r²SCAN with HSE06 band edges gives La at the Ca position in Ca2ZrO4 (Pbam) (remark: further charges may be stable) an ε(1+/0) − E_v of 4.82 eV and an E_c − ε(1+/0) of 0.64 eV.
r²SCAN with HSE06 band edges gives an O monovacancy in kieserite (MgSO4·H2O) (Wyckoff position 4e at (0, 0.88, 0.25)) (remark: further charges may be stable) an ε(2+/0) − E_v of 2.32 eV and an E_c − ε(2+/0) of 5.35 eV.
r²SCAN with HSE06 band edges gives a Be monovacancy in ordered BeTe0.5Se0.5 (I-42d) (remark: further charges may be stable) an ε(1−/2−) − E_v of 1.44 eV and an E_c − ε(1−/2−) of 1.52 eV.
HSE predicts that Li at the Cd position in wurtz-stannite Cu2CdSiS4 has an ε(0/1−) − E_v of 0.13 eV and an E_c − ε(0/1−) of 2.20 eV.